First-principles data

Task: estimate the optPBE-vdW result for cubic HfZr3CN3 (Pm-3m, cubic).
Answer: density of states within about 0.4 eV of the Fermi level 0.314 states/eV per atom

Task: estimate the HSE06 result for Ti substituting for Ta in Ta2CoAl3 (R-3m) (1 in 8).
Answer: substitution energy 0.1 eV

Task: estimate the HISS result for a monoclinic Ti3Nb2C4(001) slab (C2/m, monoclinic) (13.1 Å film).
Answer: density of states within about 0.2 eV of the Fermi level 0.319 states/eV per atom

Q: What does HSE06 give for As substituting for Si in Hf2Si (I4/mcm) (1 in 8)?
A: The substitution energy is -0.5 eV.

Task: estimate the PBEsol result for a substitutional iodine impurity at the chlorine site in rhombohedral Ba2NCl (R-3m, rhombohedral) (1 in 7).
Answer: calculated widest gap near the Fermi level 0.913 eV and calculated gap between filled and empty levels 0.913 eV

Task: estimate the BLYP result for a tetragonal BaRuIrGe2(100) slab (I-4m2, tetragonal) (17.1 Å film).
Answer: density of states within about 0.2 eV of the Fermi level 0.482 states/eV per atom

Task: estimate the N12 result for a neutral Al vacancy in TiPdAl (P63/mmc) (36-atom cell).
Answer: density of states within about 0.4 eV of the Fermi level 0.728 states/eV per atom

Task: estimate the HSE06 result for La substituting for Y in Y3InO6 (R-3) (1 in 12).
Answer: lattice constant a 9.534 Å, lattice constant c 11.09 Å, mean distance from the doped site to its 6 nearest neighbours 2.397 Å and change in volume per atom 1.182 %

Task: estimate the HSEsol result for Ti6CN (P-31c).
Answer: density of states within about 0.4 eV of the Fermi level 0.552 states/eV per atom

Q: What does MACE-MPA-0 (machine-learned potential) give for a neutral Ti vacancy in TiPd4 (I4/m) (30-atom cell, Pd-rich)?
A: The formation energy is 1.1 eV.

Task: estimate the HSE06 result for a neutral aluminum-site vacancy in tetragonal SrAl2Te4 (I422, tetragonal) (28-atom cell).
Answer: calculated widest gap near the Fermi level 0.684 eV, calculated gap between filled and empty levels 0.281 eV, net spin moment of the cell 1 μB and largest spin moment on one atom 0.287 μB

Task: estimate the PBEsol result for tetragonal Mo2VO6 (P4_2/mnm, tetragonal) (remark: doubtful; without LO-TO splitting).
Answer: highest zone-center phonon frequency 764 cm-1

Q: What does TM give for a cubic MoMnIrSi(110) slab (F-43m, cubic) (6.3 Å film) (remark: doubtful: it includes the strain energy of another functional's geometry)?
A: The surface energy is 2.9 J/m2.

Task: estimate the r²SCAN result for W3OsS4 (P-1).
Answer: volume 16 Å³/atom

Task: estimate the HSE06 result for a substitutional tellurium impurity at the aluminum site in chalcopyrite AgAlS2 (I-42d, tetragonal) (1 in 10).
Answer: calculated gap between filled and empty levels 1.141 eV, net spin moment of the cell 1 μB and largest spin moment on one atom 0.281 μB

Q: What does HSE06 give for a neutral hydrogen interstitial defect in monoclinic LiOsCl6 (C2/m, monoclinic) (32-atom cell)?
A: The calculated widest gap near the Fermi level is 0.421 eV, the calculated gap between filled and empty levels is 0.356 eV, the net spin moment of the cell is 1 μB and the largest spin moment on one atom is 1.873 μB.

Task: estimate the optB88-vdW result for Te substituting for Cl (2-fold site) in TaOCl2Br (C2/m) (1 in 12).
Answer: net spin moment of the cell 1.002 μB and largest spin moment on one atom 0.459 μB

Q: What does r2SCAN+D3(BJ) give for monoclinic AgCrO3F (C2/m, monoclinic) (remark: doubtful)?
A: The mean electron effective mass is 2.68 m_e.

Q: What does HSE06 give for a substitutional antimony impurity at the tin site in hexagonal Zr6IrSn2 (P-62m, hexagonal) (1 in 6)?
A: The substitution energy is -0.7 eV.

Q: What does AM05 give for a Ti2GaC MAX phase(11-20) slab (P6_3/mmc, hexagonal) (7.6 Å film)?
A: The density of states within about 0.2 eV of the Fermi level is 0.772 states/eV per atom.

Q: What does HSE12s give for a slab model of the (100) surface of Ba2CdB2O6 (about 8 Å thick, with Pb for the outermost Ba)?
A: The calculated band gap is 3.9 eV.

Task: estimate the HSE06 result for an inverse trirutile WV2O6(100) slab (4.6 Å film).
Answer: ionization energy 6.8 eV

Q: What does PBEsol give for a substitutional lithium impurity at the sodium site in tetragonal NaGaO2 (I-42d, tetragonal) (1 in 8)?
A: The calculated widest gap near the Fermi level is 2.801 eV and the calculated gap between filled and empty levels is 2.801 eV.

Q: What does HSE06 give for a monoclinic AgMnBr3(010) slab (C2/m, monoclinic) (12.2 Å film)?
A: The net magnetic moment is 1.0 μB/atom.

Q: What does r²SCAN give for the (001) surface of Ca2ZnO3 (Immm) (14.5 Å film)?
A: The ionization energy is 2.9 eV.

Q: What does PBEsol give for an orthorhombic ZrSnTe4(110) slab (Imma, orthorhombic) (14.0 Å film)?
A: The work function is 5.2 eV.

Q: What does rev-vdW-DF2 give for hexagonal SrMgCu2 (P6_3/mmc, hexagonal)?
A: The density of states within about 0.4 eV of the Fermi level is 0.464 states/eV per atom.

Q: What does HISS give for trigonal LaPdZn (P31m, trigonal)?
A: The density of states within about 0.4 eV of the Fermi level is 0.552 states/eV per atom.

Task: estimate the r²SCAN result for a substitutional manganese impurity at the antimony site in tetragonal Cu3SbSe4 (I-42m, tetragonal) (1 in 4).
Answer: lattice constant a 5.625 Å, lattice constant c 11.23 Å, mean distance from the doped site to its 4 nearest neighbours 2.462 Å and change in volume per atom -1.941 %

Task: estimate the r²SCAN result for the (100) surface of TiTaMn (I4mm) (10.6 Å film).
Answer: surface energy 2.1 J/m2

Task: estimate the N12 result for the (110) surface of Sr3MgIn2 (P4/mmm) (5.7 Å film).
Answer: density of states within about 0.2 eV of the Fermi level 1.050 states/eV per atom

Task: estimate the PBEsol result for a neutral cesium-site vacancy in tetragonal CsCu4Se3 (P4/mmm, tetragonal) (32-atom cell, from the pure elements).
Answer: formation energy 2.2 eV